First-principles data

Calculations on Mo_Zn-doped MgZnO₂ (Pmc21) at 6.25% site fraction, 1.3×10²¹ Mo/cm³ (ordered alloy, periodic array of neutral dopants, at the undoped r2SCAN lattice, site symmetry 1, no spin-orbit coupling) with LAK on r²SCAN geometries (remark: not checked against measurements; another form is close in energy, and other methods may prefer it; its carriers are neither clearly free nor bound) yield a calculated centroid of the lowest majority-spin Mo-d-derived gap state relative to E_VBM of 1.89 eV, a calculated bottom of the lowest majority-spin Mo d level in the gap (above the valence band edge) of 1.80 eV, a calculated top of the lowest majority-spin Mo d level in the gap above the valence band edge of 1.99 eV, an occupation of the lowest majority-spin Mo d level in the band gap of 100 % and a share on Mo of the lowest majority-spin Mo d level in the gap of 79 %.